DFT results

Formula	Space group	System	Functional	Result
SnSe0.375Te0.625	Pnma	random alloy	r²SCAN+rVV10	average tin–selenium nearest-neighbour (NN) separation 2.78 Å; average tin–tellurium nearest-neighbour (NN) separation 2.96 Å
Cu0.333Ag2.667AsS4	Pmn2_1, No. 31	substitutionally disordered alloy	r2SCAN	average copper–sulfur nearest-neighbour (NN) separation 2.31 Å; average silver–sulfur nearest-neighbour (NN) separation 2.55 Å
Ge2.667Si0.333N4	P6_3/m, No. 176	substitutionally disordered alloy	r2SCAN	average germanium–nitrogen nearest-neighbour (NN) separation 1.84 Å; average silicon–nitrogen nearest-neighbour (NN) separation 1.75 Å
V1.5Nb0.5GaC	P63/mmc	random alloy	r2SCAN	average vanadium–carbon nearest-neighbour (NN) separation 2.03 Å; average niobium–carbon nearest-neighbour (NN) separation 2.15 Å